First-principles data

r2SCAN+rVV10//rev-vdW-DF2 predicts that the elementary step Al(CH3CH(CH2)CH3)F2* → F* + Al(CH3CH(CH2)CH3)F* on the Al termination of NiAl(100) (remark: this method puts whole depositions too far uphill) has a ΔE_r (each adsorbed species calculated separately) of 0.18 eV.

r2SCAN+rVV10//rev-vdW-DF2 gives the reaction Ti(CH3)Cl3* → TiCl3* + CH3* on Si/Ti-terminated Ti5Si3(0001) (remark: this method puts whole depositions too far uphill; run without spin, with rev-vdW-DF2's change with spin added; the program warned about an electronic state) a ΔE_r (each adsorbed species calculated separately) of -2.03 eV.